First-principles data

Within a calculation of effective masses (r²SCAN on HSE06's structure, without spin-orbit coupling), Hg1 O3 Ta1 (space group C2/m) is found to have a mean hole mass in r2SCAN of 1.89 mₑ, a density-of-states mass of the electrons of 1.85 mₑ, an electron mass in the lightest direction of 0.69 mₑ, an electron mass in the heaviest direction of 3.60 mₑ, an electrons' distance to the next band at their edge of 1.08 eV and a density-of-states mass of the holes of 4.95 mₑ.

Within r²SCAN+rVV10, Nb1 Pd2 (space group Immm) is found to have a formation energy of -0.44 eV per atom.

Al1 As2 Rb1 (space group P4_2/mnm) was studied in r²SCAN+rVV10, where its calculated band gap equals 1.32 eV.

Within r2SCAN, Nb1 Ni6 Sb1 (space group P-6m2) is found to have a formation energy of -0.12 eV per atom.

Ca2 O12 Rb2 W3 (space group P2_12_12_1) was studied in r2SCAN, where its formation energy equals -2.66 eV per atom.

Ag1 Ge1 O5 Ta1 (space group C2/c) was studied in r2SCAN, where its volume equals 13.2 Å³ per atom.

Within PBEsol, NaCuH3 (space group Pm-3m) is found to have a net magnetic moment of 0.00 μB per atom.

Ba2 Ca1 Cl6 (space group P-62m) was studied in r²SCAN+rVV10, where its formation energy equals -2.94 eV per atom.